DFT results

Q: What does PBEsol give for S substituting for I in NbSe2IBr in P-1 (1 in 6)?
A: The net spin moment of the cell is 1 μB and the largest spin moment on one atom is 0.502 μB.